Pd3AuW2 (Pmm2, #25), +2.4% uniaxial deformation along [001] / DFT (PBEsol) / min. optical phonon freq. at Γ (imag. as negative) 73.56 cm-1
SnAgRbCl6 (P312, #149) / DFT (PBEsol) / min. optical phonon freq. at Γ (imag. as negative) 19.85 cm-1 / ⟨ε∞⟩ 2.898 / direction-averaged n(0) 1.702
α-ditantalum carbide (P-3m1, #164), shear strain of +3.6% between the [11-20] and [1-100] directions / MACE-MPA-0 (machine-learned potential) / min. optical phonon freq. at Γ (imag. as negative) 110.3 cm-1
Mg3Hf4Zr2 (P-1), at 1 GPa / PET-MAD-S 1.6 (machine-learned potential) / min. optical phonon freq. at Γ (imag. as negative) 74.93 cm-1